| Crystal | Space group | Method | Result |
|---|---|---|---|
| Ir3B2 | Fdd2 | Eliashberg theory (on r²SCAN's linear response, with PBEsol's spin-orbit correction) | ξ_0 (clean limit, r2SCAN + any SOC correction) 125 nm; λ⟨ω²⟩ (r2SCAN, with any SOC correction) 434 meV²; logarithmic average phonon frequency ω_log in r2SCAN, including any spin-orbit correction 16.9 meV |
| Li2Pd2Ge | R-3m | DFT-r2SCAN | c-axis plasma energy ħω_p 5.18 eV |